| Formula | Symmetry | Case | experiment | Method | Remark | Result |
|---|---|---|---|---|---|---|
| MgMnSn intermetallic | P4/nmm, No. 129 | - | - | PBEsol | - | longitudinal speed of sound in a polycrystal 4.136 km/s; transverse speed of sound in a polycrystal 2.184 km/s; elastic Debye temperature 270.2 K |
| Nb4CN3 | P-3m1, No. 164 | - | - | r²SCAN | - | density of states within about 0.2 eV of the Fermi level 0.283 states/eV per atom |
| BeCd2S2Te | I-4m2, No. 119 | - | - | LDA | - | hole mass (harmonic mean over directions) 0.428 m_e |
| MgSb2O6 | P-31m, No. 162 | - | - | PBEsol | - | bulk modulus 120 GPa |
| TaPtAl intermetallic | F-43m, No. 216 | uniaxial strain ε = -3.6% along [110] | - | PBEsol | - | volume 18 Å³ per atom |
| ZrTiAg intermetallic | I4mm, No. 107 | uniaxial strain ε = +2% along [100] | - | PET-OMat-S (machine-learned potential) | without LO-TO splitting | highest zone-center phonon 247 cm⁻¹ |
| AlAs (aluminum arsenide) | - | uniaxial strain ε = +3% along [110] | unstrained AlAs (F-43m): band gap 2.17 eV (indirect, approximate) | PBEsol | - | calculated band gap 1.1 eV |
| Ca4GeSe5 | I4, No. 79 | - | - | HSE06 | - | volume 26 Å³ per atom |